Computed values

Compound; Symmetry; Method; Lowest optical phonon at the zone centre (negative if imaginary) [cm⁻¹]
Nb₄Se₃; R-3m; GFN1-xTB (tight binding); 30.43